DFT results

Task: estimate the HSE result for AlCsH₆KLi (F4̄3m) (remark: doubtful: the cell and its end members may not have kept one structure).
Answer: K₂LiAlH₆–Cs₂LiAlH₆ mixing energy (Fm3̄m endmembers as reference) 16.66 meV atom⁻¹